First-principles data

Q: What does PBE0-D3(BJ)//ωB97X-D3(BJ) give for the gas-phase dissociative ionization e⁻ + InCl2(OMe) → InCl2⁺ + OCH3 + 2 e⁻ (remark: not checked against measurements)?
A: The thermodynamic threshold (T = 0 K) is 10.78 eV.